Calculated properties

At the HSE06 level, Bi4Sb2STe8 (C2/m) shows a calculated minimum direct band gap of 0.620 eV.